First-principles data

1. tetragonal Na2NiH4 (No. 139), zinc-for-nickel substitution, on 1 of 9 sublattice sites: r2SCAN+rVV10 density of states within about 0.4 eV of the Fermi level 0.145 states/eV per atom
2. monoclinic ZrTaW2C4 (010) surface (No. 11), d_slab = 7.8 Å: DFT-HSE06 work function 4.0 eV
3. tetragonal TiSn2O6 (No. 136), chlorine-for-oxygen substitution (site 2 of 2), on 1 of 24 sublattice sites: DFT-r2SCAN net spin moment of the cell 1 μB, largest spin moment on one atom 0.284 μB
4. tetragonal Mg2CdZn2Se5 (No. 119): r2SCAN+D4 electron effective mass 0.16 electron masses
5. hexagonal Ni3N (No. 182), phosphorus-for-nitrogen substitution, 16.7% P doping: PBEsol+DMFT largest lasting moment of a d shell in the paramagnet 0.102 μB, largest instantaneous moment of a d shell 1.078 μB
6. L12 TiPd3, vanadium-for-titanium substitution, on 1 of 8 sublattice sites: DFT-HSE06 (remark: doubtful: it includes the strain energy of another functional's geometry) substitution energy 0.5 eV
7. MnBi2S4 (C2/m), neutral Bi vacancy (6-fold site), 28-atom cell, from the pure elements: PET-OMat-S (machine-learned potential) (remark: not the ground state) formation energy 1.4 eV
8. monoclinic Hg2Zn3Se3Te2 (No. 8): DFT-HSE06 theoretical smallest direct gap 0.801 eV